Calculated properties

[PBEsol] La3Au3AsP2H3 (space group R3) (remark: doubtful: the gap is so narrow that the bands may be inverted): me* = 0.62 mₑ
[LDA] KOsF6 (space group R-3) (remark: doubtful): me* = 3.91 mₑ
[HSE06] Au2SiSe3 (space group Cmc21) (remark: doubtful: it relaxed to a cell whose proportions differ from the given one's by over 8%): me* = 0.68 mₑ
[GLLB-SC] Zn3SeTe2 (space group C222), biaxially strained by +0.75% in the (001) plane: me* = 0.06 mₑ
[MS1] CuKF6 (space group R-3) (remark: doubtful): me* = 6.09 mₑ
[rVV10] C3I3N3 (space group R-3c): me* = 1.11 mₑ
[r2SCAN+D3(BJ)] InGa3S4 (space group R3m): me* = 0.21 mₑ
[r2SCAN+SOC] Pb2KRbAs2 (space group P3m1): me* = 0.31 mₑ
[r2SCAN] ordered ZnS0.5Se0.5 (space group R3m): me* = 0.16 mₑ
[PBEsol] Mg6SSeTe4 (space group P3m1): me* = 0.23 mₑ
[r2SCAN+rVV10] C5H13N3O3 (space group P-1), biaxially strained by -2% in the (001) plane (remark: doubtful): me* = 6.99 mₑ
[PBEsol] scandium oxide fluoride (space group Pmmn) (remark: doubtful): me* = 1.75 mₑ